Ni2PtCoW2 [P4mm]
functional: DFT (r2SCAN)
mean atomic volume: 13.2 A^3/atom

elpasolite cesium sodium scandium chloride, +2% (001) biaxial strain
functional: DFT (LDA)
mean atomic volume: 27.2 A^3/atom

CdPd2La2 [P4/mbm]
functional: OFR2
remark: doubtful
N(E) within ~0.2 eV of E_F: 0.769 states/eV per atom

Cd2SrCl6 [C2/m]
functional: DFT (LDA)
remark: doubtful
hole effective mass m_h* harmonically averaged over directions: 2.622 mₑ